Calculated properties

With r2SCAN, we obtain for cubic inverse perovskite Ca3GeO ((001) biaxial strain, ε∥ = +3%, ε⊥ = 0) a strain energy Es of 17.29 meV atom⁻¹ and a direction-averaged in-plane stress σip (positive for tension) of 4.266 GPa.